Calculated properties

Within scalar-relativistic r2SCAN, the bromine–lutetium neutral-atom pair in isolation (lowest electronic state found) is found to have an energy of the next electron configuration found above the lowest (1.4 Å apart) of 0.26 eV, an energy of the next electron configuration found above the lowest (1.5 Å apart) of 0.63 eV and an energy of the next electron configuration found above the lowest (1.6 Å apart) of 0.83 eV.

A carbon substitutional on silicon neighboring the hydrogen interstitial in beta-silicon nitride (net spin 1 μB at charge -2 and 0 μB at charge -3, in a metastable form at charge -3) was studied in DD-r2SCAN (remark: it has rearranged away from the named sites; one charge is never the lowest (negative U); such values missed their lab check), where its emission width at 0 K (hole capture at charge -3) equals 0.80 eV.

Within PBEsol on rescaled r2SCAN geometries, a freestanding [100]-oriented nanowire, 0.98 nm in diameter, of tantalum phosphide (I41md) (16 atoms per repeat, as Ta8P8) (remark: not checked against measurements) is found to have an excess energy over the bulk crystal (0 K) of 1.047 eV/atom and an excess energy per nominal surface area (0 K) of 2.65 J/m².

Within ωB97M-V//ωB97X-D3(BJ), the unimolecular decomposition of BOBr(g) to BBr(g) and O(g) (remark: not checked against measurements) is found to have a bond dissociation energy at 0 K of 8.31 eV.

A free-standing (111) slab, 4.91 nm thick, of cobalt disilicide (Fm-3m) (48 atomic layers, both faces Si-terminated and cut 0.77 Å above the next Co layer, 300 K, current along [10-1]) was studied in RPBE on rescaled r2SCAN geometries (remark: not checked against measurements), where its ballistic conductance per width equals 46.3 G₀/nm, its ballistic conductance per cross-sectional area equals 0.722 ×10¹⁵ S/m², its ratio to the bulk's ballistic conductance per area equals 0.922 and its ratio to the bulk's conductivity (at the same constant relaxation time) equals 0.762.

Within transition-state theory on r2SCAN+rVV10, the etch step (*Si)SiHF2 + H2O(g) → *SiH + SiHF2(OH)(g) (H2O breaking the last Si-Si back bond) on hydrogen-terminated silicon (111) with one Si-H bond per top-layer atom (1.15 nm² cell) (remark: this method missed its lab check on barriers) is found to have a log10 of the rate of crossing the barrier in s⁻¹ (from the gas at 1 Torr, per free site, 25 °C) of -14.2, a log10 of the rate of crossing the barrier in s⁻¹ (from the gas at 1 Torr, per free site, 250 °C) of -7.2, a log10 of the rate of crossing the barrier in s⁻¹ (from the gas at 1 Torr, per free site, 600 °C) of -3.3, a log10 of the rate constant of crossing the barrier in s⁻¹ (from the adsorbed state, 25 °C) of -8.6 and a log10 of the rate constant of crossing the barrier in s⁻¹ (from the adsorbed state, 250 °C) of -0.4.

Within RPBE ΔSCF on r2SCAN+rVV10 geometries, a surface O atom (bonded to 3 Ti, and to B of the adsorbate; level with the adsorbate-free surface's top heavy atom) beside intact adsorbed BF3 on O-terminated TiN(111) (1 ML of O on the sites of the next N layer, with H on one third of the O atoms) (coverage 1.08 per nm²) (remark: its lab check passed, but had no case like this; an idealized termination) is found to have a core-level O 1s binding energy (from the Fermi level, calibrated to one measured line) of 531.30 eV.

Within RPBE//rev-vdW-DF2, the reaction Ni(tmeda)* → Ni* + tmeda* on Ni-terminated δ-Ni2Si(100) (axes b < a < c) (tmeda: tetramethylethylenediamine) is found to have an activation barrier from the adsorbed reactant of 0.60 eV.